DFT results

NiIn2Se4 (P1) by r²SCAN+rVV10 → electron effective mass mn* (density of states) 1.4 mₑ, 300 K effective density of conduction-band states NC 4.2e+19 per cm³, energy difference from the first conduction band to the next with the same spin 0.20 eV, effective mass of a hole (m*h) 0.45 mₑ, DOS effective mass m*_DOS (holes) 0.88 mₑ, 300 K effective density of valence-band states NV 2.1e+19 per cm³